{"formula": "SrY2S4", "sg": "Pnma", "case": "Cl on S's site, site 4c at 0.48 0.25 0.28, in the growth that favours it most", "xc": "r²SCAN with HSE06 band edges", "formation energy with Fermi level in mid gap [eV]": -0.80}
{"formula": "paralaurionite (Pb(OH)Cl)", "case": "C-on-O substitution (C_O)", "xc": "DD-RSH-CAM", "remark": "further charges may be stable", "transition level above valence band (+4/+3) [eV]": 1.57, "transition level below conduction band (+4/+3) [eV]": 3.04, "transition level above valence band (+3/+2) [eV]": 1.85, "transition level below conduction band (+3/+2) [eV]": 2.76, "transition level above valence band (+2/+1) [eV]": 2.30, "transition level below conduction band (+2/+1) [eV]": 2.31}